DFT results

Task: estimate the LDA result for monoclinic Au₃Ir₄Fe₂ (C2/m) (remark: doubtful: it includes the strain energy of another functional's geometry).
Answer: formation energy 0.28 eV/atom

Q: What does PET-OMat-S (machine-learned potential) give for rhombohedral Mn₃CrW₂ (R3̄m)?
A: The formation energy is -0.08 eV/atom.

Task: estimate the PBEsol result for tetragonal Sc₃AgAs₂Te₂ (P4̄m2).
Answer: formation energy -0.74 eV/atom

Q: What does r2SCAN give for orthorhombic Sc₅AsBi₄ (Immm)?
A: The formation energy is -0.98 eV/atom.

Task: estimate the r2SCAN+rVV10 result for hexagonal SnMgSeTe (P6₃mc).
Answer: formation energy -0.72 eV/atom

Task: estimate the mBEEF result for tetragonal LaAsSb (P4/nmm) (remark: doubtful: it includes the strain energy of another functional's geometry).
Answer: formation energy -0.97 eV/atom

Q: What does PBEsol give for TiNiPb (Cmcm)?
A: The formation energy is -0.12 eV/atom.

Q: What does PBEsol give for rhombohedral SnSi₆C₂Ge₅ (R3m)?
A: The formation energy is 0.27 eV/atom.

Task: estimate the rVV10 result for hexagonal Ru₃Nb (P6₃/mmc).
Answer: formation energy -0.11 eV/atom

Q: What does PBEsol give for orthorhombic Zn₄SnS₃Se₂ (Imm2)?
A: The formation energy is -0.59 eV/atom.

Q: What does PBEsol give for Ge8S3Se4Te (P4/mmm)?
A: The formation energy is -0.20 eV/atom.

Q: What does r2SCAN give for monoclinic Pt₃Pd₉Hf₂Sc₂ (C2/m)?
A: The formation energy is -0.99 eV/atom.